We ran ωB97M-V//ωB97X-D3(BJ) on gaseous FeS2 (name: iron disulfide) (remark: a ground state's spin is unsure; spin-contaminated) and found that its proportion of S 3p character in the vertically ionised molecular orbital is 96 % and its root-mean-square radius of the orbital emptied on vertical ionisation is 2.1 angstrom.